| compound | space group | case | method | average outward breathing displacement of the defect's nearest neighbours [Å] | maximum host-atom displacement Δr_max [Å] |
|---|---|---|---|---|---|
| AlB4N5 | Imm2 | neutral Al vacancy, 50-atom cell | HSE06 | -0.158 | 0.529 |